Ca2AlTaO6 (space group Fm-3m, No. 225), on the lattice of Sr2AlTaO6 / r2SCAN meta-GGA (remark: without LO-TO splitting) / highest zone-center phonon: 872 cm⁻¹